DFT results

Sn12Au4Ba (Im-3, no. 204), neutral vacancy on the tin sublattice; DFT (r2SCAN); vacancy-induced change in total magnetic moment: 0.00 μ_B
SnGd3O (Pm-3m, no. 221); r²SCAN+rVV10; maximum atomic magnetic moment μ_max: 7.11 μ_B; magnetic polarization J: 0.00 T; Fermi-level spin polarization magnitude: 0.00 %; energetic preference for ferromagnetism over the lowest-lying alternative ordering: -21 meV per magnetic atom
La12Y11BiO24(O2)12 (Cm), (100) surface; DFT (r2SCAN); surface energy σ: 0.9 J/m2
RuTi15S32 (R-3m, no. 166); DFT (r2SCAN); ρ: 3.27 g/cm^3; energy relative to competing phases: 46 meV per atom; E_coh per atom: 4.97 eV per atom; total density of states (TDOS) at EF: 0.17 per eV per atom
In6PtGe2O9 (Fm-3m, no. 225); DFT (r2SCAN); ρ: 7.56 g/cm^3; energy relative to competing phases: -27 meV per atom; E_coh per atom: 4.59 eV per atom
WCsN2 (Fd-3m, no. 227); r²SCAN, harmonic; softest optical mode frequency at the Γ point (r2SCAN, negative for an unstable mode): 51 cm⁻¹; max. phonon frequency at q = 0 (r2SCAN, without NAC): 1036 cm⁻¹; lowest wavenumber of the cell-doubling phonons calculated with r2SCAN (negative if imaginary): -28 cm⁻¹; max. imag. phonon freq. (r2SCAN, listed as negative, 0 if none): -28 cm⁻¹; max. phonon freq. (r2SCAN): 1036 cm⁻¹
Ir2AsO6 (C2/m); r²SCAN+rVV10; rigidity modulus: 128 GPa; modulus of elasticity: 315 GPa
TbSeO3Cl (Pnma, no. 62); HSE06, of the electrons alone, at long wavelengths; birefringence Δn: 0.080; optical refractive index: 1.729
LaY7Ta24N48 (Cm); r²SCANh; volume per atom: 11 Å³ per atom
ordered Rb1.5Na0.5WO4 (P-3m1, no. 164), (01-11) face; r²SCAN+rVV10 (remark: about 1.7 eV more on a face of like energy); E_vac − E_CBM (semilocal DFT): -0.11 eV; semi-local DFT ionization potential (IP): 5.48 eV
RbZn4B3O9 (P2/c, no. 13), (10-1) face; DFT (r2SCAN) (remark: perhaps lowered by a distortion); surface energy σ: 0.6 J/m2
Rb2Zn2O3 (C2/m); hybrid DFT (HSE06); calculated min. direct gap: 3.06 eV; calculated band gap including spin-orbit coupling: 3.06 eV
ordered ZnSnSb1.5As0.5 (C2, no. 5), (110) face; r²SCAN+rVV10 (remark: may be polar); surface energy σ: 0.7 J/m2
Lu31YO64 (Cm, no. 8); DFT (r2SCAN); volume per atom: 12 Å³ per atom
Re3W2Ti3 (Immm, no. 71); r²SCAN, harmonic; softest optical mode frequency at the Γ point (r2SCAN, negative for an unstable mode): 103 cm⁻¹; max. phonon frequency at q = 0 (r2SCAN, without NAC): 312 cm⁻¹; lowest wavenumber of the cell-doubling phonons calculated with r2SCAN (negative if imaginary): 48 cm⁻¹; max. imag. phonon freq. (r2SCAN, listed as negative, 0 if none): 0 cm⁻¹; max. phonon freq. (r2SCAN): 343 cm⁻¹; average phonon frequency (r2SCAN): 200 cm⁻¹
LuCrO3 (Pnma); r²SCAN+U; volume per atom: 11 Å³ per atom